Relaxed structures from a DFT study of interstitial Li at the Frank partial of interstitial type in Si (Fd-3m)

They can include metastable forms and reference structures, such as a clean host or a free molecule. Learned potentials proposed many of the starting structures, and made any amorphous part.

The defect in the dipole's cell (LiSi624, net moment 1 μB), relaxed in r2SCAN:
625
Lattice="20.0514 -20.3168 -0.0005 20.2121 20.3168 -0.0013 0 0 15.3992" pbc="T T T"
Si 25.353 -12.392 0.02
Si 18.638 -9.755 0.018
Si 14.104 -9.156 0.003
Si 20.888 -9.01 0.039
Si 14.13 -6.764 0.043
Si 25.562 6.776 0.041
Si 18.804 9.019 0.038
Si 25.589 9.169 0.001
Si 21.054 9.766 0.017
Si 14.338 12.395 0.019
Si 25.366 -10.05 0.058
Si 27.651 -9.522 0.102
Si 27.644 -7.141 0.118
Si 20.914 -6.659 0.079
Si 29.909 -6.565 0.13
Si 23.194 -5.973 0.1
Si 16.363 -5.894 0.067
Si 23.236 -3.597 0.139
Si 16.38 -3.514 0.118
Si 11.803 -2.807 0.12
Si 18.656 -2.736 0.128
Si 21.033 2.748 0.128
Si 27.885 2.82 0.118
Si 23.309 3.525 0.117
Si 16.451 3.606 0.14
Si 23.329 5.905 0.066
Si 16.496 5.982 0.099
Si 9.775 6.563 0.132
Si 18.775 6.668 0.078
Si 12.039 7.144 0.119
Si 12.036 9.527 0.102
Si 14.322 10.052 0.057
Si 29.889 -4.169 0.177
Si 25.521 -2.888 0.167
Si 18.708 -0.365 0.192
Si 20.981 0.376 0.192
Si 14.165 2.898 0.168
Si 9.757 4.166 0.177
Si 25.508 -0.468 0.28
Si 14.176 0.478 0.281
Si 11.918 -0.292 0.425
Si 27.764 0.306 0.426
Si 8.305 -1.34 1.472
Si 31.386 1.362 1.483
Si 6.018 -1.137 1.597
Si 33.673 1.162 1.593
Si 19.75 -19.143 1.749
Si 33.727 -1.099 1.676
Si 5.956 1.125 1.655
Si 3.847 1.957 1.738
Si 37.815 1.983 1.729
Si 22.094 18.347 1.73
Si 19.948 19.162 1.748
Si 17.553 -15.99 1.834
Si 6.399 -4.774 1.839
Si 8.515 -3.636 1.84
Si 35.869 -1.913 1.789
Si 31.175 3.659 1.842
Si 33.293 4.791 1.84
Si 22.143 16.004 1.832
Si 24.116 -16.06 1.869
Si 19.75 -15.201 1.854
Si 13.064 -13.199 1.868
Si 26.439 -13.25 1.944
Si 19.745 -12.869 1.897
Si 15.249 -12.225 1.888
Si 21.981 -12.144 1.92
Si 15.26 -9.866 1.925
Si 10.801 -9.569 1.891
Si 17.49 -9.015 1.946
Si 10.863 -7.194 1.887
Si 33.327 -4.729 1.896
Si 35.648 -4.248 1.897
Si 6.361 4.741 1.897
Si 28.828 7.207 1.885
Si 22.203 9.026 1.945
Si 28.891 9.583 1.889
Si 24.433 9.879 1.923
Si 17.714 12.153 1.917
Si 24.445 12.238 1.885
Si 19.95 12.879 1.895
Si 26.629 13.216 1.865
Si 13.253 13.258 1.939
Si 19.948 15.21 1.851
Si 28.737 -10.437 2.031
Si 22.002 -9.809 1.961
Si 24.278 -9.183 1.985
Si 30.998 -7.488 2.042
Si 24.3 -6.82 2.021
Si 17.511 -6.653 1.988
Si 26.581 -6.203 2.048
Si 12.975 -6.021 1.971
Si 19.773 -5.882 2.007
Si 12.972 -3.588 2.035
Si 19.807 -3.518 2.049
Si 24.462 2.741 2.049
Si 19.882 3.529 2.049
Si 26.718 3.601 2.034
Si 19.918 5.892 2.006
Si 26.716 6.034 1.969
Si 13.107 6.21 2.047
Si 22.18 6.664 1.987
Si 15.388 6.827 2.021
Si 8.692 7.499 2.042
Si 15.412 9.191 1.985
Si 17.688 9.817 1.958
Si 10.954 10.447 2.031
Si 26.613 -3.796 2.083
Si 28.889 -3.144 2.145
Si 22.094 -2.79 2.068
Si 15.228 -2.73 2.05
Si 22.118 -0.414 2.125
Si 17.57 0.425 2.125
Si 17.595 2.8 2.068
Si 10.792 3.158 2.137
Si 13.07 3.803 2.083
Si 15.305 -0.335 2.178
Si 24.382 0.347 2.179
Si 28.806 -0.706 2.425
Si 10.88 0.721 2.425
Si 8.83 -0.069 3.334
Si 30.855 0.084 3.339
Si 5.042 -1.931 3.543
Si 34.647 1.944 3.548
Si 32.526 -1.583 3.59
Si 2.887 -1.159 3.645
Si 36.807 1.192 3.649
Si 7.157 1.596 3.574
Si 20.762 -18.34 3.679
Si 36.871 -1.119 3.707
Si 2.848 1.154 3.662
Si 18.946 18.354 3.681
Si 20.827 -15.997 3.774
Si 23.045 -15.261 3.796
Si 16.456 -15.225 3.766
Si 16.417 -12.901 3.808
Si 23.073 -12.947 3.841
Si 18.632 -12.097 3.826
Si 11.947 -10.227 3.817
Si 9.714 -6.541 3.802
Si 5.195 -4.221 3.754
Si 9.739 -4.152 3.788
Si 32.242 -3.869 3.819
Si 7.444 3.882 3.819
Si 29.949 4.168 3.79
Si 34.497 4.236 3.755
Si 29.978 6.556 3.801
Si 32.105 7.726 3.796
Si 27.745 10.241 3.815
Si 21.062 12.107 3.824
Si 27.799 12.604 3.794
Si 16.619 12.949 3.839
Si 23.277 12.913 3.806
Si 23.238 15.236 3.763
Si 16.666 15.263 3.819
Si 18.878 16.012 3.773
Si 25.353 -12.392 3.87
Si 25.367 -10.049 3.908
Si 18.638 -9.756 3.868
Si 14.104 -9.156 3.853
Si 20.888 -9.01 3.889
Si 14.13 -6.764 3.893
Si 20.914 -6.659 3.929
Si 23.194 -5.972 3.95
Si 16.363 -5.894 3.917
Si 23.329 5.905 3.915
Si 16.496 5.982 3.949
Si 18.775 6.669 3.927
Si 25.562 6.776 3.891
Si 18.804 9.02 3.887
Si 25.589 9.168 3.851
Si 21.054 9.766 3.866
Si 14.322 10.057 3.906
Si 14.337 12.402 3.869
Si 27.653 -9.519 3.952
Si 27.648 -7.138 3.969
Si 29.913 -6.556 3.982
Si 29.929 -4.159 4.027
Si 23.236 -3.597 3.99
Si 16.38 -3.514 3.968
Si 25.521 -2.888 4.019
Si 11.803 -2.807 3.97
Si 18.656 -2.736 3.978
Si 18.708 -0.365 4.042
Si 20.981 0.376 4.042
Si 21.034 2.747 3.978
Si 27.886 2.82 3.969
Si 14.165 2.898 4.018
Si 23.31 3.525 3.967
Si 16.451 3.606 3.99
Si 9.757 4.166 4.027
Si 9.775 6.563 3.982
Si 12.039 7.145 3.969
Si 12.037 9.527 3.952
Si 25.511 -0.468 4.13
Si 14.176 0.478 4.131
Si 11.918 -0.292 4.275
Si 27.769 0.305 4.276
Si 8.304 -1.34 5.321
Si 31.384 1.356 5.326
Si 6.017 -1.137 5.446
Si 33.732 -1.107 5.515
Si 5.956 1.124 5.504
Si 33.671 1.154 5.451
Si 19.749 -19.143 5.599
Si 35.839 -1.945 5.601
Si 3.847 1.956 5.588
Si 37.816 1.99 5.586
Si 22.098 18.347 5.581
Si 19.953 19.162 5.603
Si 24.116 -16.06 5.718
Si 17.554 -15.985 5.687
Si 19.751 -15.199 5.704
Si 13.064 -13.202 5.718
Si 19.746 -12.868 5.747
Si 15.248 -12.226 5.737
Si 10.802 -9.57 5.741
Si 10.863 -7.194 5.737
Si 6.399 -4.774 5.688
Si 33.329 -4.733 5.744
Si 35.624 -4.244 5.721
Si 8.515 -3.636 5.689
Si 31.175 3.653 5.691
Si 6.361 4.74 5.747
Si 33.292 4.788 5.689
Si 28.828 7.208 5.736
Si 28.891 9.583 5.739
Si 24.445 12.238 5.735
Si 19.949 12.879 5.745
Si 26.629 13.216 5.714
Si 19.95 15.211 5.704
Si 22.144 16.005 5.683
Si 26.438 -13.251 5.794
Si 21.982 -12.143 5.769
Si 15.26 -9.867 5.775
Si 22.003 -9.808 5.811
Si 24.279 -9.182 5.835
Si 17.49 -9.015 5.796
Si 17.511 -6.653 5.838
Si 12.975 -6.022 5.821
Si 26.717 6.034 5.819
Si 22.18 6.664 5.836
Si 22.203 9.026 5.794
Si 15.412 9.192 5.834
Si 17.688 9.816 5.809
Si 24.433 9.879 5.773
Si 17.714 12.151 5.768
Si 13.249 13.258 5.793
Si 28.736 -10.439 5.88
Si 30.997 -7.492 5.89
Si 24.301 -6.819 5.871
Si 26.582 -6.201 5.897
Si 19.774 -5.882 5.857
Si 26.618 -3.795 5.932
Si 12.971 -3.588 5.885
Si 19.807 -3.518 5.899
Si 22.094 -2.79 5.918
Si 15.228 -2.73 5.9
Si 24.462 2.741 5.899
Si 17.595 2.8 5.917
Si 19.882 3.529 5.898
Si 26.718 3.6 5.884
Si 13.07 3.803 5.933
Si 19.918 5.892 5.855
Si 13.107 6.21 5.897
Si 15.388 6.828 5.87
Si 8.691 7.498 5.891
Si 10.952 10.445 5.881
Si 28.896 -3.147 5.987
Si 22.119 -0.414 5.974
Si 15.305 -0.336 6.028
Si 24.383 0.347 6.028
Si 17.569 0.425 5.975
Si 10.791 3.158 5.987
Si 28.808 -0.709 6.274
Si 10.879 0.72 6.275
Si 8.829 -0.069 7.184
Si 30.857 0.082 7.186
Si 5.044 -1.931 7.394
Si 32.528 -1.584 7.431
Si 7.156 1.595 7.424
Si 34.65 1.947 7.396
Si 20.763 -18.34 7.529
Si 2.89 -1.159 7.497
Si 36.851 -1.135 7.514
Si 2.848 1.154 7.512
Si 36.804 1.178 7.495
Si 18.934 18.354 7.528
Si 20.828 -15.998 7.624
Si 23.045 -15.261 7.646
Si 16.455 -15.221 7.617
Si 5.196 -4.221 7.604
Si 9.738 -4.152 7.638
Si 29.95 4.166 7.638
Si 34.498 4.237 7.605
Si 32.106 7.724 7.646
Si 27.799 12.605 7.644
Si 23.241 15.235 7.613
Si 16.654 15.268 7.639
Si 18.869 16.012 7.621
Si 16.417 -12.899 7.659
Si 23.073 -12.948 7.691
Si 25.353 -12.392 7.72
Si 18.633 -12.096 7.676
Si 11.948 -10.229 7.667
Si 18.638 -9.755 7.718
Si 14.104 -9.157 7.703
Si 20.889 -9.01 7.739
Si 14.13 -6.765 7.742
Si 9.714 -6.541 7.652
Si 32.242 -3.871 7.664
Si 7.444 3.881 7.669
Si 29.978 6.554 7.651
Si 25.562 6.776 7.741
Si 18.805 9.018 7.736
Si 25.589 9.169 7.701
Si 21.054 9.765 7.716
Si 27.745 10.241 7.665
Si 21.063 12.106 7.673
Si 14.338 12.398 7.717
Si 23.277 12.913 7.656
Si 16.618 12.955 7.688
Si 25.367 -10.049 7.758
Si 27.652 -9.52 7.802
Si 27.649 -7.138 7.818
Si 20.915 -6.659 7.779
Si 29.913 -6.556 7.829
Si 23.194 -5.972 7.799
Si 16.363 -5.894 7.766
Si 23.238 -3.597 7.839
Si 16.38 -3.514 7.818
Si 11.803 -2.807 7.82
Si 18.656 -2.737 7.828
Si 21.033 2.748 7.828
Si 27.887 2.819 7.818
Si 23.31 3.526 7.817
Si 16.451 3.607 7.839
Si 23.329 5.905 7.765
Si 16.496 5.982 7.799
Si 9.774 6.563 7.831
Si 18.775 6.668 7.777
Si 12.039 7.144 7.819
Si 12.036 9.526 7.801
Si 14.322 10.055 7.756
Si 29.931 -4.159 7.874
Si 25.523 -2.888 7.866
Si 18.708 -0.365 7.892
Si 20.981 0.376 7.891
Si 14.165 2.898 7.867
Si 9.756 4.166 7.877
Si 25.512 -0.468 7.98
Si 14.176 0.478 7.98
Si 11.918 -0.292 8.125
Si 27.77 0.305 8.124
Si 8.305 -1.34 9.172
Si 31.384 1.354 9.173
Si 6.018 -1.137 9.297
Si 33.671 1.152 9.297
Si 19.749 -19.144 9.449
Si 35.841 -1.944 9.429
Si 33.734 -1.109 9.358
Si 5.956 1.124 9.354
Si 3.847 1.956 9.438
Si 37.815 1.988 9.428
Si 22.096 18.347 9.43
Si 19.95 19.161 9.445
Si 17.554 -15.987 9.535
Si 6.399 -4.774 9.539
Si 8.515 -3.636 9.54
Si 31.176 3.651 9.54
Si 33.293 4.786 9.539
Si 19.952 15.21 9.545
Si 22.146 16.005 9.531
Si 24.116 -16.06 9.568
Si 19.75 -15.2 9.553
Si 26.438 -13.251 9.644
Si 13.064 -13.203 9.568
Si 19.745 -12.869 9.597
Si 15.248 -12.226 9.588
Si 21.982 -12.143 9.619
Si 15.26 -9.867 9.625
Si 10.801 -9.57 9.591
Si 17.49 -9.015 9.646
Si 10.863 -7.194 9.586
Si 33.329 -4.735 9.588
Si 35.623 -4.243 9.55
Si 6.36 4.74 9.597
Si 28.828 7.208 9.585
Si 22.203 9.026 9.644
Si 28.891 9.583 9.589
Si 24.433 9.879 9.623
Si 17.715 12.148 9.612
Si 24.445 12.238 9.585
Si 19.95 12.879 9.594
Si 26.629 13.216 9.564
Si 13.249 13.257 9.64
Si 28.736 -10.439 9.73
Si 22.002 -9.808 9.661
Si 24.279 -9.183 9.685
Si 30.997 -7.492 9.738
Si 24.301 -6.82 9.721
Si 17.511 -6.653 9.687
Si 26.582 -6.202 9.746
Si 12.975 -6.022 9.671
Si 19.773 -5.882 9.707
Si 12.971 -3.588 9.735
Si 19.807 -3.518 9.749
Si 15.228 -2.73 9.75
Si 24.462 2.741 9.749
Si 19.882 3.529 9.748
Si 26.718 3.6 9.733
Si 19.917 5.893 9.706
Si 26.716 6.034 9.669
Si 13.107 6.21 9.747
Si 22.18 6.664 9.686
Si 15.388 6.828 9.721
Si 8.691 7.498 9.741
Si 15.412 9.191 9.683
Si 17.689 9.814 9.658
Si 10.952 10.445 9.73
Si 26.618 -3.795 9.781
Si 28.896 -3.148 9.833
Si 22.094 -2.79 9.767
Si 22.119 -0.414 9.824
Si 17.569 0.425 9.824
Si 17.595 2.801 9.767
Si 10.791 3.158 9.836
Si 13.07 3.803 9.783
Si 15.305 -0.335 9.878
Si 24.383 0.347 9.876
Si 28.808 -0.71 10.123
Si 10.88 0.721 10.125
Si 8.83 -0.069 11.034
Si 30.858 0.08 11.033
Si 5.041 -1.931 11.244
Si 34.647 1.94 11.246
Si 32.531 -1.585 11.277
Si 2.887 -1.16 11.346
Si 36.863 -1.125 11.332
Si 36.806 1.187 11.344
Si 7.156 1.596 11.274
Si 20.762 -18.341 11.378
Si 2.847 1.154 11.362
Si 16.675 15.253 11.447
Si 18.942 18.354 11.377
Si 20.827 -15.998 11.474
Si 23.045 -15.261 11.496
Si 16.455 -15.226 11.466
Si 16.416 -12.902 11.509
Si 23.073 -12.948 11.541
Si 18.632 -12.098 11.526
Si 11.947 -10.227 11.517
Si 9.714 -6.541 11.502
Si 5.195 -4.221 11.455
Si 9.739 -4.152 11.488
Si 32.241 -3.87 11.506
Si 7.444 3.882 11.518
Si 29.95 4.167 11.487
Si 34.497 4.232 11.455
Si 29.978 6.555 11.501
Si 32.105 7.726 11.495
Si 27.745 10.241 11.515
Si 21.063 12.107 11.523
Si 27.799 12.605 11.494
Si 16.62 12.943 11.535
Si 23.277 12.913 11.506
Si 23.239 15.236 11.463
Si 18.882 16.012 11.467
Si 25.353 -12.392 11.57
Si 25.367 -10.049 11.607
Si 18.638 -9.756 11.568
Si 14.104 -9.156 11.553
Si 20.888 -9.01 11.588
Si 14.13 -6.764 11.592
Si 20.914 -6.659 11.628
Si 23.194 -5.973 11.649
Si 16.363 -5.893 11.616
Si 23.329 5.905 11.615
Si 16.496 5.982 11.649
Si 18.775 6.669 11.628
Si 25.562 6.776 11.591
Si 18.804 9.02 11.587
Si 25.589 9.169 11.551
Si 21.054 9.766 11.566
Si 14.322 10.055 11.607
Si 14.337 12.399 11.564
Si 27.652 -9.52 11.651
Si 27.648 -7.138 11.667
Si 29.913 -6.557 11.677
Si 29.929 -4.16 11.722
Si 23.236 -3.597 11.688
Si 16.38 -3.514 11.668
Si 25.521 -2.888 11.714
Si 11.803 -2.807 11.669
Si 18.656 -2.736 11.678
Si 18.707 -0.365 11.742
Si 20.981 0.376 11.741
Si 21.033 2.748 11.677
Si 27.886 2.821 11.668
Si 14.165 2.898 11.717
Si 23.309 3.525 11.667
Si 16.451 3.606 11.689
Si 9.757 4.166 11.726
Si 9.774 6.563 11.681
Si 12.039 7.144 11.668
Si 12.036 9.526 11.651
Si 25.51 -0.468 11.829
Si 14.176 0.478 11.83
Si 11.918 -0.292 11.975
Si 27.768 0.306 11.97
Si 8.305 -1.34 13.021
Si 31.39 1.359 13.013
Si 6.017 -1.137 13.147
Si 35.864 -1.936 13.249
Si 33.727 -1.116 13.215
Si 5.956 1.125 13.204
Si 33.676 1.149 13.154
Si 19.75 -19.144 13.299
Si 3.847 1.956 13.287
Si 37.815 1.983 13.282
Si 22.094 18.347 13.281
Si 19.948 19.162 13.299
Si 24.116 -16.06 13.418
Si 17.553 -15.99 13.386
Si 19.75 -15.201 13.403
Si 13.064 -13.199 13.417
Si 19.745 -12.869 13.447
Si 15.249 -12.225 13.437
Si 10.801 -9.569 13.44
Si 10.863 -7.194 13.436
Si 6.399 -4.774 13.388
Si 33.326 -4.74 13.428
Si 35.656 -4.274 13.36
Si 8.515 -3.636 13.389
Si 31.178 3.656 13.388
Si 6.361 4.741 13.447
Si 33.294 4.79 13.387
Si 28.828 7.208 13.435
Si 28.891 9.583 13.439
Si 24.445 12.238 13.435
Si 19.95 12.878 13.445
Si 26.629 13.216 13.414
Si 19.949 15.209 13.4
Si 22.143 16.004 13.383
Si 26.439 -13.25 13.494
Si 21.981 -12.144 13.469
Si 15.26 -9.866 13.474
Si 22.002 -9.808 13.51
Si 24.279 -9.183 13.534
Si 17.49 -9.015 13.496
Si 17.511 -6.653 13.537
Si 12.975 -6.021 13.52
Si 26.716 6.034 13.519
Si 22.18 6.664 13.536
Si 22.203 9.026 13.494
Si 15.412 9.191 13.533
Si 17.688 9.817 13.51
Si 24.433 9.879 13.473
Si 17.714 12.154 13.467
Si 13.253 13.25 13.494
Si 28.736 -10.438 13.579
Si 30.996 -7.491 13.586
Si 24.3 -6.82 13.57
Si 26.581 -6.202 13.595
Si 19.773 -5.882 13.557
Si 26.613 -3.794 13.63
Si 12.971 -3.588 13.585
Si 19.807 -3.518 13.599
Si 22.094 -2.79 13.617
Si 15.228 -2.73 13.6
Si 24.461 2.741 13.599
Si 17.595 2.801 13.617
Si 19.882 3.529 13.598
Si 26.717 3.601 13.583
Si 13.07 3.803 13.633
Si 19.918 5.892 13.556
Si 13.107 6.21 13.597
Si 15.388 6.827 13.57
Si 8.692 7.499 13.591
Si 10.953 10.445 13.58
Si 28.89 -3.145 13.677
Si 22.119 -0.414 13.674
Si 15.305 -0.336 13.728
Si 24.382 0.347 13.726
Si 17.57 0.425 13.674
Si 10.792 3.158 13.686
Si 28.798 -0.708 13.972
Si 10.88 0.721 13.974
Si 8.829 -0.069 14.884
Si 30.833 0.121 14.884
Si 5.042 -1.931 15.094
Si 32.476 -1.566 15.14
Si 7.156 1.596 15.124
Si 34.651 1.953 15.093
Si 20.763 -18.34 15.228
Si 2.888 -1.159 15.196
Si 36.851 -1.141 15.212
Si 2.849 1.154 15.212
Si 36.802 1.176 15.194
Si 18.937 18.352 15.228
Si 20.828 -15.998 15.324
Si 23.045 -15.262 15.346
Si 16.457 -15.222 15.316
Si 5.195 -4.221 15.304
Si 9.739 -4.152 15.337
Li 34.612 -2.96 15.262
Si 29.951 4.165 15.337
Si 34.498 4.242 15.304
Si 29.978 6.555 15.35
Si 32.105 7.726 15.345
Si 27.799 12.605 15.344
Si 23.239 15.236 15.313
Si 16.656 15.27 15.339
Si 18.873 16.011 15.32
Si 16.417 -12.899 15.358
Si 23.072 -12.948 15.391
Si 18.633 -12.096 15.375
Si 11.947 -10.227 15.366
Si 9.714 -6.54 15.351
Si 32.196 -3.886 15.357
Si 7.444 3.882 15.368
Si 27.745 10.241 15.365
Si 21.063 12.107 15.373
Si 23.277 12.913 15.356
Si 16.615 12.954 15.389
